First-principles data

PBEsol predicts that WMo in R-3m has a DOS within ~0.2 eV of EF of 0.754 states/eV per atom and a mean Fermi velocity ⟨vF⟩ of 6.861 10⁵ m/s.
PBE gives palladium monoantimonide in P6_3/mmc, no. 194 (started as wurtzite) a DOS within ~0.2 eV of EF of 0.676 states/eV per atom.
LDA gives Si2GeC in Cm, no. 8 (+1% uniaxial strain along [010]) a DOS within ~0.2 eV of EF of 0.108 states/eV per atom, a strain-induced change in total energy of 0.828 meV/atom and a uniaxial stress (tension positive) of 1.767 GPa.
r²SCAN gives CdY in Pm-3m, no. 221 (on the lattice of YZn) (remark: doubtful: the average over energy may be far from the value at the Fermi level itself, and can even change the other way) a DOS within ~0.2 eV of EF of 0.926 states/eV per atom.
rev-vdW-DF2 predicts that WTaSe2Te2 in P3m1 (at 4 GPa) has a DOS within ~0.2 eV of EF of 0.566 states/eV per atom.
PBEsol gives InBP2 in R3m, no. 160 (remark: doubtful) a DOS within ~0.2 eV of EF of 0.100 states/eV per atom.
r²SCAN predicts that Nb2SrC2 in P2/m, no. 10 (+1% biaxial strain in the (010) plane) has a DOS within ~0.2 eV of EF of 0.511 states/eV per atom, a strain-induced change in total energy of 3.328 meV/atom and an avg. in-plane stress (+ = tension) of 2.855 GPa.
WC predicts that NiRu in R-3m, no. 166 (+2% biaxial strain in the (0001) plane) has a DOS within ~0.2 eV of EF of 1.456 states/eV per atom.
PBEsol predicts that Ge3C in R3m, no. 160 has a DOS within ~0.2 eV of EF of 0.157 states/eV per atom.
SCAN gives B2 HgLu a DOS within ~0.2 eV of EF of 0.483 states/eV per atom and a mean Fermi velocity ⟨vF⟩ of 7.413 10⁵ m/s.
PBE gives GaCuAg in I4mm, no. 107 a DOS within ~0.2 eV of EF of 0.254 states/eV per atom and a mean Fermi velocity ⟨vF⟩ of 11.02 10⁵ m/s.
LDA predicts that NbN in Fm-3m has a DOS within ~0.2 eV of EF of 0.432 states/eV per atom and a mean Fermi velocity ⟨vF⟩ of 8.880 10⁵ m/s.
PBE predicts that A-type praseodymium sesquioxide in P-3m1, no. 164 (-1.5% uniaxial strain along [1-100]) has a DOS within ~0.2 eV of EF of 1.855 states/eV per atom, an electron spin polarization in an energy window around EF of 100 %, a highest spin magnetic moment among all atomic sites of 1.845 μ_B, a strain-induced change in total energy of 1.007 meV/atom and a uniaxial stress (tension positive) of -1.404 GPa.
TPSS predicts that Mo2NbS3Se3 in P3m1, no. 156 (+2.25% biaxial strain in the (0001) plane) has a DOS within ~0.2 eV of EF of 0.298 states/eV per atom.
BLYP predicts that Co2OS in P-6m2, no. 187 (at 5 GPa) (remark: doubtful) has a DOS within ~0.2 eV of EF of 0.753 states/eV per atom.
PBE gives Mn6GaBi in P-6m2 a DOS within ~0.2 eV of EF of 0.904 states/eV per atom, an electron spin polarization in an energy window around EF of -3.02 % and a highest spin magnetic moment among all atomic sites of 1.922 μ_B.
PBE predicts that In2Ni3Sb2 in C2/m, no. 12 (+4.5% shear strain between [100] and [010]) has a DOS within ~0.2 eV of EF of 0.490 states/eV per atom, a strain-induced change in total energy of 3.449 meV/atom and a tangential stress of 1.368 GPa.
LDA gives CoFeNbSi in F-43m, no. 216 a DOS within ~0.2 eV of EF of 0.395 states/eV per atom, a mean Fermi velocity ⟨vF⟩ of 2.254 10⁵ m/s, an electron spin polarization in an energy window around EF of 59.05 % and a highest spin magnetic moment among all atomic sites of 1.118 μ_B.
PBE predicts that Ru2SrBaO6 in P4/mmm, no. 123 has a DOS within ~0.2 eV of EF of 0.474 states/eV per atom and an electron spin polarization in an energy window around EF of -1.16 %.
PBE predicts that TiMoC2 in P-6m2, no. 187 has a DOS within ~0.2 eV of EF of 0.410 states/eV per atom and a mean Fermi velocity ⟨vF⟩ of 5.602 10⁵ m/s.
LDA gives Pt2Si in P-62m (-4.5% biaxial strain in the (0001) plane) a DOS within ~0.2 eV of EF of 0.218 states/eV per atom.
r²SCAN predicts that TaTiS3Te in P3m1, no. 156 has a DOS within ~0.2 eV of EF of 0.612 states/eV per atom.
PBEsol predicts that PdPtSbPb in P3m1, no. 156 has a DOS within ~0.2 eV of EF of 0.446 states/eV per atom and a mean Fermi velocity ⟨vF⟩ of 7.634 10⁵ m/s.
SCAN gives Ir2Pd in I4/mmm (-3% uniaxial strain along [001]) a DOS within ~0.2 eV of EF of 1.114 states/eV per atom.